Calculated properties

[SevenNet-0+D3(BJ) (machine-learned potential)] ordered InP₀.₂As₀.₈ (R3m, #160): volume per atom = 28 Å3/atom
[DFT-PBE] BiFe₂SbO₆ (Cm, #8), ε_biax = +2% in the (100) plane, all other strains zero: largest local magnetic moment (spin contribution) = 3.938 Bohr magnetons, strain energy E_s = 4.592 meV/atom, average in-plane stress (tensile positive) = 2.836 GPa
[DFT-PBE] scandium vanadium arsenide (ScVAs₂) (R3̄m, #166), biaxially strained by -0.8% in the (0001) plane: density of states within about 0.2 eV of the Fermi energy = 0.926 states/eV per atom, ⟨v_F⟩ = 2.019 10⁵ m/s, spin polarization near the Fermi level = 78.08 %, largest local magnetic moment (spin contribution) = 1.808 Bohr magnetons
[PET-OMAD-S (machine-learned potential)] WTe2, sheet, -0.5% biaxial strain in its plane: strain energy E_s = 0.588 meV/atom, average in-plane stress σ_2D (+ tensile, − compressive) = -0.542 N/m
[DFT-r2SCAN] yttrium orthophosphate (I4₁/amd, #141), in the YAsO₄ lattice: average nearest-neighbour interatomic distance = 1.700 Å, mean distance d_avg of the 4 nearest atoms from the P site = 1.559 Å
[HSE06@PBE] tungsten molybdenum oxide (W₂MoO₉) (Cmmm, #65): computed E_g = 1.9 eV
[PBE+D3(BJ)] ordered In₀.₅Ga₀.₅Se₀.₇₅Te₀.₂₅ (P3m1, #156) (remark: without LO-TO splitting): ω_max(Γ) = 257 cm^-1
[MACE-MPA-0 (machine-learned potential)] CoBrCl, sheet, +1.5% biaxial strain in its plane (remark: without LO-TO splitting): ω_max(Γ) = 197 cm^-1
[PET-MAD-S 1.6 (machine-learned potential)] potassium yttrium tetrafluoride (R3̄m, #166) (remark: without LO-TO splitting): ω_max(Γ) = 455 cm^-1
[EAM (force field)] Au-Ag compound AuAg₃ (Pmmn, #59), uniaxially strained by -2.4% along [010]: volume per atom = 17 Å3/atom
[EAM (force field)] Fe9CoPtPd (Pm) (remark: without LO-TO splitting): ω_max(Γ) = 315 cm^-1
[DFT-r2SCAN] ordered PtS₁.₂₅Se₀.₇₅ (Pm, #6): density of states within about 0.4 eV of the Fermi energy = 0.130 states/eV per atom
[DFT (LDA)] magnesia: static ε_r = 10; vs experiment: static permittivity 10 (NaCl type, at 1 MHz)
[GFN1-xTB (tight binding)] ordered InP₀.₅As₀.₅ (Pm, #6) (remark: without LO-TO splitting): ω_max(Γ) = 335 cm^-1
[DFT-PBE] yttrium scandium indium nitride (YSc₃In₃N₇) (I4mm, #107), strained +3.6% in shear between [110] and [001] (remark: doubtful: the gap is so narrow that the bands may be inverted): CBM effective mass = 0.24 mₑ
[HSE03] t-zirconium dioxide, at 6 GPa: computed E_g = 5.4 eV; vs experiment: ZrO2 (tetragonal, P42/nmc) at ambient pressure: band gap 5.8 eV